* rhombohedral LaRh3 (R-3m), +2% strain applied along the [11-20] axis: PBEsol density of states N(E) averaged over approximately EF ± 0.4 eV 0.951 states/eV per atom, elastic strain energy 1.703 meV/atom, axial stress under uniaxial loading (tensile positive) 2.387 GPa
* corundum-type V2O3 (R-3c), no spin: WC (remark: doubtful) density of states N(E) averaged over approximately EF ± 0.4 eV 0.948 states/eV per atom
* orthorhombic TaFe (Cmmm): PBE+rVV10L density of states N(E) averaged over approximately EF ± 0.4 eV 0.868 states/eV per atom, maximum atom-resolved spin moment 1.656 μB
* hexagonal YAl2P (P6_222): LDA density of states N(E) averaged over approximately EF ± 0.4 eV 0.542 states/eV per atom